Simulation summary

Ar solute at the Σ11 (332)/[1-10] symmetrical tilt grain boundary of bcc Mo, solute on the Mo site 1.7 Å away from the interface plane, boundary area of 0.93 nm² per solute atom by r²SCAN (remark: this method missed its lab check) → segregation energy from a substitutional site in bulk Mo (negative if bound) -1.08 eV
Ar at the Mo(001)/TiN(001) coincidence interface, substituting at the Mo site of greatest compression, areal density one solute per 0.79 nm², 8:9 cell matching, rotation angle 45°, TiN in-plane strains of -0.7% and -0.7% by r²SCAN (remark: not checked against measurements; an idealized interface, with no sites tried inside the TiN) → segregation energy from a substitutional site in bulk Mo (negative if bound) -2.34 eV
Ti at the coincidence interface of Mo(110) with Ti(0001), solute on the most open Mo site, 1.05 nm² per solute atom, 15:14 surface-cell match, 0.4° rotation, Ti strain 1.4% and -0.6% by r²SCAN (remark: not checked against measurements; an idealized interface, with no sites tried inside the Ti; the partner has distorted; a lower, rearranged form isn't counted) → segregation energy from a substitutional site in bulk Mo (negative if bound) 0.43 eV
Mn segregated to the coincidence interface between Mo(110) and N-terminated wurtzite AlN(000-1), A = 0.84 nm² per solute, coincidence lattice of 6:5 surface meshes, azimuthal rotation 19.5°, AlN strained by 1.4% and -0.6% by r²SCAN (remark: not checked against measurements; an idealized interface, with no sites tried inside the AlN) → segregation energy from a substitutional site in bulk Mo (negative if bound) (most stable site) -0.65 eV